DFT results

According to PBE0-D3(BJ), the gas-phase reaction BMe3(AsH3) → BMe3 + AsH3 (remark: a ligand is only loosely held) has a B-As bond length to the leaving ligand in the reactant of 3.572 Å, a total Wiberg-Mayer bond order to the dissociating ligand of 0.02, a sum of Bader atomic charges over the leaving ligand in the reactant of 0.01 e and an electronic dissociation energy to unrelaxed fragments of 10 kJ mol⁻¹.

At the DFT-r2SCAN level, amorphous Pd80Si20 with one Pd atom replaced by Ir (arithmetic mean over sites) (remark: not checked against measurements; a learned potential made the glass; other atoms move most in some hops; some hops don't start from their lowest state; sites were chosen for an easy hop of the host's atom) shows a migration barrier into a neighboring Pd vacancy of 0.32 eV.

According to r2SCAN+rVV10//rev-vdW-DF2, the reaction CH2C(O)CHC(C)O* + O* → CH2C(O)CC(C)O* + OH* on Mo(321) (remark: not checked against measurements) has a reaction energy at infinite separation of the adsorbed species of 0.75 eV.

At the r2SCAN+rVV10 level, AsH3 adsorbed on hydroxylated monoclinic HfO2(-111) with 2.3 × 10¹⁴ terminal and 2.3 × 10¹⁴ bridging OH per cm² (coverage 0.76 × 10¹⁴ cm⁻², molecular state) (remark: not checked against measurements) shows an adsorption energy E_ads (negative = exothermic) of -0.68 eV.

According to LAK on r2SCAN geometries, an O atom (bonded to 2 In and 1 Zn; 3.94 Å from the defect) at interstitial H (charge +1; as a hydroxyl; nearest metals Zn at 2.5 Å, Ga at 2.7 Å, In at 2.8 Å, Zn at 2.9 Å and Zn at 3.0 Å) in a-InGaZnO4 (low density, 5.53 g/cc) (remark: such values missed their lab check; a learned potential made the glass) has an electric quadrupole coupling constant C_Q of the O-17 nucleus of 4.59 MHz.

At the r2SCAN+rVV10 level, polar orthorhombic HfO2 with Ti substituting for 12.5% of the cations ((111) film, 0% biaxial strain, Hf28Ti4O64 SQS cell, single domain, axis 1 = long axis, axis 3 ∥ P (fluorite reference)) (remark: not checked against measurements) shows an effective piezoelectric coefficient d33,f of a clamped film along the film normal of -2.86 pm/V.

According to transition-state theory on rev-vdW-DF2 on r2SCAN+rVV10 geometries, one Ar atom in Si3N4 glass (remark: not checked against measurements; a learned potential made the glass; uncertain by an order of magnitude or more; a real film may be far more permeable; in some cells a lower path may be missing, or the gas only turns or shifts at the saddle, or counted from a lower form of the glass) has a log10 of the permeation coefficient in mol/(m·s·Pa) (low-pressure limit, 25 °C, median of 5 cells) of -133.2, a log10 of the permeation coefficient in mol/(m·s·Pa) (low-pressure limit, 200 °C, median of 5 cells) of -89.3, a log10 of the permeation coefficient in mol/(m·s·Pa) (low-pressure limit, 400 °C, median of 5 cells) of -67.1 and a log10 of the permeation coefficient in mol/(m·s·Pa) (low-pressure limit, 900 °C, median of 5 cells) of -44.6.

At the LAK level, C14 MoBe2 (space group P63/mmc) (r2SCAN structure) shows an average carrier speed at the Fermi level of 4.45 ×10⁵ m/s.

According to optB88-vdW//rev-vdW-DF2, the reaction HCO* → CO* + H* on Si-terminated hexagonal MoSi2(10-11) (remark: not checked against measurements) has a reaction energy at infinite separation of the adsorbed species of -0.01 eV.

At the scalar-relativistic LDA level, an isolated pair of neutral Ar and Bi atoms (lowest electronic state found, relative to the separate atoms) (remark: not checked against measurements) shows an interatomic potential at 0.3 Å of 8633.2 eV, an interatomic potential at 0.35 Å of 5830.0 eV, an interatomic potential at 0.4 Å of 4048.2 eV, an interatomic potential at 0.45 Å of 2882.6 eV, an interatomic potential at 0.5 Å of 2110.8 eV and an interatomic potential at 0.6 Å of 1211.6 eV.

According to RPBE//r2SCAN+rVV10, the reaction Al(C2H5)* + F* + Zn(C2H5)2(g) → Al(C2H5)2* + ZnF(C2H5)(g) at a top Al atom (originally bonded to 5 F) on amorphous AlF3 (1.39 nm² cell) (remark: not checked against measurements; a state may be metastable; one site of one small amorphous model) has a ligand-uptake reaction energy of 1.83 eV.

According to DFT-r2SCAN, the V_Si–H_i complex in diamond cubic elemental silicon (μ_tot(q = +1) = 0 μB, μ_tot(q = 0) = 1 μB) (remark: such energies were too low in their lab check) has a vertical photoluminescence energy for electron capture at charge +1 of 0.60 eV and an E_abs for hole photoemission to the valence band from q = +1 (vertical) of 0.18 eV.